First-principles data

compound & case & functional & remark & segregation energy from the ninth atomic layer to the top atomic layer, with that site's H gone to the gas as ½ H2 (negative if favourable) [eV] \\
\hline
(001)-oriented silicon strained −3.0% in plane, with its 2×1 surface capped by hydrogen & neutral Al atom on Si's site, periodic cell with a 2.22 nm² cross section & HSE06-D3(BJ)//r2SCAN+rVV10 & r2SCAN+rVV10 missed its lab check; its electronic state is in doubt & -0.35 \\